Calculated properties

formula	symmetry	system	method	remark	result
low-density a-InGaZnO4 model with ρ = 5.24 g·cm⁻³	-	Ga atom (with a share of the trapped electrons; neighbours O at 1.84, 1.91 and 1.91 Å; nearest metal In at 2.67 Å; 1.42 Å from the defect) at an O vacancy (charge 0; the missing O was bonded to 1 In, 1 Ga and 1 Zn; nearest metals In at 1.4 Å, Ga at 1.4 Å, Zn at 2.6 Å, Zn at 3.4 Å and Zn at 3.5 Å)	HSE06 ΔSCF on r²SCAN geometries	not checked against measurements; a learned potential made the glass	XPS chemical shift ΔE_b of the Ga 2p level relative to its mean in the defect-free film 0.04 eV
diamond cubic Si	Fd-3m	Sn on Si's site next to interstitial C, charge -1, spin 1/2, about Cs symmetry, nucleus: Si with 1 C at 1.79 Å and 3 Si at 2.32 to 2.41 Å, 3.1 Å from the atom with the most spin	hybrid DFT (HSE06)	probably depends on the cell's size	site spin magnetisation (Voronoi-cell integration) 0.011 electrons; s-orbital spin population in the atom's PAW sphere 0.006 electrons; spin-up minus spin-down p occupation in the atom's PAW sphere 0.002 electrons
dissociative electron attachment to gas-phase CHFI2 yielding CFI2⁻ + H	-	-	r²SCAN-D4//ωB97X-D3(BJ)	not checked against measurements	thermodynamic threshold (T = 0 K) 1.29 eV
thermal (plasma-free) ALD of Mo on Mo(110), MoCl4 + SiH4 chemistry	-	doses: 10 Pa for 2 s then 100 Pa for 10 s, with 5 s purges	a mean-field microkinetic model on RPBE//rev-vdW-DF2 (worse than guessing on published processes)	this model missed its lab check; some by-products' volatility is assumed; self-limited growth, with solid MoSi2 favoured	net Mo loading per cycle at T = 100 °C 1.4 atoms/nm²; net Mo loading per cycle at T = 200 °C 1.3 atoms/nm²
normal spinel magnesium aluminium oxide	-	chromium in an interstitial position	DFT (r2SCAN)	a lower state may be missing	local magnetic moment on the Cr atom in charge state +4, within its PAW sphere 1.88 μ_B; local magnetic moment on the Cr atom in charge state +3, within its PAW sphere 2.61 μ_B; local magnetic moment on the Cr atom in charge state +2, within its PAW sphere 3.33 μ_B; local magnetic moment on the Cr atom in charge state +1, within its PAW sphere 3.83 μ_B; local magnetic moment on the Cr atom in charge state 0, within its PAW sphere 3.10 μ_B; local magnetic moment on the Cr atom in charge state -1, within its PAW sphere 2.49 μ_B
ferroelectric Pca2_1 Hf0.5Zr0.5O2(111) film sandwiched between Ru(0001) electrodes under short-circuit conditions	-	6 cation planes thick, ordered alloy, hcp Ru strained to fit the film, abrupt single-domain model, polarization counted from cubic fluorite, with Si in place of all the outermost cations at its top interface, polarized toward the top interface	RPBE on r²SCAN+rVV10 geometries	not checked against measurements; the film became distorted at an interface	change in the top electron barrier on going from the stoichiometric to the off-stoichiometric interface 0.29 eV
amorphous In-Ga-Zn oxide (In:Ga:Zn = 2:1:1)	-	In atom (bonded to 6 O; to 5 O without the defect; 2.62 Å from the defect) at interstitial H (charge -1; as a hydroxyl; nearest metals In at 2.4 Å, In at 2.6 Å, Zn at 2.6 Å, In at 2.6 Å and In at 3.3 Å)	HSE06 on r²SCAN geometries	such values missed their lab check, which had only other elements; a learned potential made the glass; it may ionize in a larger cell; metals trap two of the electrons, and in HSE06 such forms are almost never as stable as charge +1	C_Q(¹¹⁵In) -126 MHz
gas-phase reaction Al(CH3CH(CH3)O)(CH3)2 + Si(O)(OSiH3)3 → Al(CH3C(CH3)O)(CH3)2 + Si(OH)(OSiH3)3	-	second reactant: a molecular model of a non-bridging oxygen, which is an Si-O radical; surface modeled: silica	r²SCAN-D4//ωB97X-D3(BJ)	not checked against measurements; the pair has a much lower bound form, so the molecule may stay on the site instead	enthalpy change from reactants to products at 298 K -127.8 kJ/mol
the gas-phase ion-pair formation e⁻ + SiCl3 → SiCl2⁺ + Cl⁻ + e⁻	-	-	r²SCAN-D4//ωB97X-D3(BJ)	not checked against measurements	thermodynamic threshold (T = 0 K) 8.90 eV
the product complex of the gas-phase silylation Nb((CH3)3CN)(N(CH3)2)3 + Si2H6 → Nb((CH3)3CN)(N(CH3)2)2(SiH3) + SiH3N(CH3)2	-	singlet	ωB97X-D3(BJ)	-	Nb–N distance (bond broken in the reaction) 2.42 Å; bond order (Mayer) of the Nb–N bond broken on going from reactants to products 0.26; scissile Si–Si bond distance 3.61 Å; Mayer bond order of the breaking Si–Si bond 0.03; Nb–Si distance (bond formed in the reaction) 2.65 Å; Mayer bond order (MBO) of the Nb–Si bond created during the reaction 0.93
β-Si3N4(0001) with surface group densities of 6.0 nm⁻² (OH) and 6.0 nm⁻² (NH)	-	reaction O-H* + Ru(chd)(CO)3 → O-Ru(CO)3(chd·H)* (Ru(chd)(CO)3 = tricarbonyl(1,3-cyclohexadiene)ruthenium), 1.50 nm² supercell, gas pressure 10 Pa	transition-state theory on r²SCAN+rVV10	this method missed its lab check on sticking probabilities; a lower path may exist; the product can fall back, so it assumes a further step that takes 1 s; the slab has a lower form; with estimated vibrations	base-10 logarithm of the per-site net rate in s⁻¹ at 150 °C, assuming no competing reactions -12.9; base-10 logarithm of the per-site net rate in s⁻¹ at 250 °C, assuming no competing reactions -13.1; base-10 logarithm of the per-site net rate in s⁻¹ at 350 °C, assuming no competing reactions -13.2; base-10 logarithm of the per-site net rate in s⁻¹ at 450 °C, assuming no competing reactions -13.3
Al3Zr	I4/mmm	Si on Zr's site, D023 structure	DFT (r2SCAN)	-	ΔV_rel, 200-site supercell -1.5 Å3; shortest defect–Al distance 2.68 Å; off-centre displacement of the Si defect atom from its site 0.55 Å; net atomic charge of the Si defect atom from Bader analysis -1.74 e
gaseous HfH(NMe2)	-	name: (dimethylamido)hydridohafnium	ωB97X-D3(BJ)	-	zero point energy (ZPE) 2.367 eV
gaseous CrO2Br	-	name: bromodioxochromium	r²SCAN-D4//ωB97X-D3(BJ)	not checked against measurements; the double hybrid and the other functionals disagree	vertical ionization energy 10.37 eV
amorphous Al2O3 with 7.2 OH groups/nm²	-	C atom (bonded to H, N and C; one of 2 alike) of intact adsorbed pyridine, adsorption density 0.90 nm⁻²	r²SCAN ΔSCF on r²SCAN+rVV10 geometries	one small patch, and a learned potential made the glass; the surface is metastable, as it has a lower form; less sure, as electrons probably drifted into a level that the hole pulls down	C 1s XPS binding energy referred to the vacuum level of the surface before adsorption and calibrated to a single measured peak 291.58 eV
clean Cu(111)	-	reaction CoCp2 → Co(C5H5)* + C5H5* (CoCp2 = bis(cyclopentadienyl)cobalt) at a full inhibitor layer of acetylacetone (enol) (bound by Hacac → C5H7O2* + ½ H2; 2.7 per nm²), less one molecule per cell,, 1.48 nm² supercell, gas pressure 10 Pa	transition-state theory on rev-vdW-DF2//r²SCAN+rVV10	not checked against measurements; an unconfirmed saddle; the inhibitors move aside, over an unknown barrier; with estimated vibrations	log10 of the rate constant from the adsorbed state in s⁻¹ at 250 °C -5.0
ZnO:Sc (P63mc, [Sc] = 1.2×10²¹ cm⁻³, 2.78% of Zn sites)	-	periodic neutral impurities, r2SCAN lattice of the undoped host, spin-orbit coupling neglected	LAK on r²SCAN geometries	the same calculation in HSE06 missed its lab check	optical effective mass along the c axis (undoped host, rigid bands, same electron concentration) 0.458 mₑ; optical effective mass for E ⊥ c (pure host, rigid bands, equal electron count) 0.475 mₑ
SiH3SiH2SiH2* → SiH2SiH2* + SiH3* on Ru/Si-terminated RuSi(110) with the CsCl structure	-	-	harmonic transition-state theory on optB88-vdW//rev-vdW-DF2	the same calculation in rev-vdW-DF2 missed its lab check on barriers; a bond is so stretched that an adsorbate may be little more than its pieces; the saddle has no imaginary mode on a rigid slab; an earlier saddle may be higher; further bonds break past the saddle	log₁₀(k_−1/s⁻¹), reverse step, per site with θ = 1 for each reacting adsorbate, T = 300 °C 2.0
N_O in a-Ga2O3	-	at an O site with original Ga–O bond lengths of 1.86, 1.89 and 1.96 Å	hybrid DFT (HSE06)	a learned potential made the glass; not checked against measurements, and a related check on crystals missed; the RPA puts such levels lower in energy; one site in one model	transition level ε(+/-) measured down from the CBM 1.78 eV
zinc telluride (ZnTe)	-	cadmium substitutional on zinc, neutral defects at 1e20 cm⁻³	r²SCAN + T-matrix and Boltzmann transport	this method missed its lab check; a lower structure may have been missed; this charge state may not be the stable one	mean inverse phonon lifetime at 0.5 THz from defect-induced force-constant changes alone 0.015 ns⁻¹; mean inverse phonon lifetime at 1 THz from defect-induced force-constant changes alone 0.74 ns⁻¹; mean inverse phonon lifetime at 1.5 THz from defect-induced force-constant changes alone 21 ns⁻¹; mean inverse phonon lifetime at 2 THz from defect-induced force-constant changes alone 9.7 ns⁻¹
the aqueous cleavage of the Si-O bond of SiF3-OSi(NH2)3 (a cluster model of silicon oxynitride) by water	-	3 further explicit waters, in pure water, associative path	ωB97M-V/C-PCM//B3LYP-D4	this method missed its lab check	Gibbs free energy of the third intermediate (adduct) relative to the separated reactants at 25 °C 26.9 kJ/mol; TS4 Gibbs energy ΔG referenced to the separate reactants at 25 °C (Si–O bond rupture) 29.4 kJ/mol; Gibbs free energy of the product complex relative to the separated reactants at 25 °C -19.8 kJ/mol
reaction of [WO2(OH)2(H2O)2] with C6H6O3 in water to give [WO2(C6H5O3)(OH)(H2O)] and 2 H2O	-	ligand, in any protonation state: maltolate	PBE0-D3(BJ)/SMD//B3LYP-D4 with no outer waters	not checked against measurements, and ωB97M-V/SMD's mean absolute error on binding constants is 8.1 log units	log K at 25 °C 7.9
atomic H adsorbed on Ge(111), with one Cl on each top Ge atom	-	coverage 0.80 per nm², reacted: HCl (with Cl from the surface, unbound)	ωB97M-V//r²SCAN+rVV10	not checked against measurements; other products may be lower	reactive chemisorption energy, gas-phase reference (negative = exothermic) -1.16 eV
ALD surface step HI* + O* → OH* + I* on Ru(0001) with 11.8 nm⁻² of preadsorbed O	-	1.02 nm² surface supercell	RPBE//rev-vdW-DF2	-	E_a relative to separately adsorbed reactants 0.33 eV; activation energy of the reverse reaction from the separately adsorbed products 1.49 eV; ΔE_TS relative to the clean surface (gas-phase reference for both) 1.81 eV
the transition state of the gas-phase reaction Ru(C2H5)Cp(CO)2 + B(OH)(OSiH3)2 → Ru(OB(OSiH3)2)Cp(CO)2 + C2H6	-	singlet path, step 2 of 2; second reactant: a molecular model of boron's hydroxyl; surface modeled: silica	ωB97X-D3(BJ)	-	magnitude of ν_imag 140 1/cm; Ru···H separation in the additional bonding contact between the reactants 2.00 Å; MBO of the extra Ru–H bond between the two reactants 0.14; Hirshfeld charge of the first reactant fragment 0.65 e
adsorbed SiH3OC(CH3)(CHC(CH3)(O)) on Rh(111)	-	-	r²SCAN+rVV10//rev-vdW-DF2	the same calculation in rev-vdW-DF2 missed its lab check; a lower, chelated state may have been missed; some starts fell apart, so it may be short-lived; the slab's lower magnetic state isn't used	adsorbate binding energy (negative = attractive) -2.32 eV; ΔE_f [CH4(g)/H2O(g)/SiH4(g)/H2(g) reference] 3.51 eV
gas-phase reaction HfCpCl3 + SiH3OH → Hf(OSiH3)CpCl2 + HCl	-	second reactant: a molecular model of a lone silanol, in its smallest model; surface modeled: silica	PBE0-D3(BJ)//ωB97X-D3(BJ)	not checked against measurements	activation enthalpy ΔH‡ at 298 K for the singlet pathway from isolated reactants 5.4 kJ/mol
otherwise clean silicon (001)-(2×1) surface whose top atomic layer is germanium	-	reaction SiHCl2* → SiHCl* + Cl* (decomposition of an adsorbed fragment; the group's Cl moves to a surface Ge atom that is three or more bonds from its site, and its Si atom bonds to a surface Ge atom that is two bonds from its site) at the two atoms of one dimer (Ge-SiHCl2 and Ge-H), surface cell area 2.36 nm²	RPBE//r²SCAN+rVV10	not checked against measurements; a state with two lone dangling bonds may have a lower, spin-polarized form	reaction energy 0.68 eV
alpha-quartz SiO2	P3221	Ge on Si's site next to interstitial H, charge -1, atom: Ge with 3 O at 1.86 to 1.89 Å, part of the defect	r²SCAN ΔSCF	such values missed their lab check	Ge 2p core-level binding energy shift relative to substitutional Ge on the Si site in charge state 0 -3.38 eV; Ge 2p initial-state CLS vs. Ge_Si (q = 0) -3.13 eV; final-state screening term in ΔE_B(Ge 2p) relative to Ge_Si(q = 0) -0.25 eV
C dangling bond back-bonded to three Si atoms near the interface of SiO2 on the polar (0001) and (000-1) faces of 4H-SiC	-	0.8 Å into the 4H-SiC from interface 2, the C face, (000-1), of 4H-SiC against SiO2, total charge 0, reaction: C• + H2 → C-H + H	RPBE	one path at one site in one model; the same calculation in HSE06 missed its lab check	E_TS − E_IS 0.12 eV
Co_Si at the CoSi2(111)/Ti(0001) coincidence interface (Si-terminated CoSi2)	-	one antisite atom per 0.86 nm², matched at 7:12 surface cells, rotated by 10.9°, Ti strained by -2.2% and -2.2%	DFT (PBEsol)	the same calculation in r2SCAN missed its lab check; an idealized interface, with no sites tried inside the Ti; the partner has distorted; the interface was relaxed in a higher electronic state; the conductor would break within itself first	Rice–Wang ΔW_sep per antisite atom, antisite on the CoSi2 fracture surface (negative = embrittling) -1.03 eV
(10-10) surface of AlN with one NH2 group bound to each outermost aluminum atom and one hydrogen atom to each outermost nitrogen atom	-	surface N atom (bonded to 3 H and Al; donating an H bond to F, donating an H bond to N; 0.1 Å above the adsorbate-free surface's top heavy atom) beside reacted HF (split into F (with no bond to the surface) and H (on N)), adsorption density 1.08 nm⁻²	r²SCAN on r²SCAN+rVV10 geometries	other products may be lower	atoms-in-molecules (AIM) charge on N in the ground state -1.54 e; N Bader charge (core-hole state, incl. hole charge) -1.42 e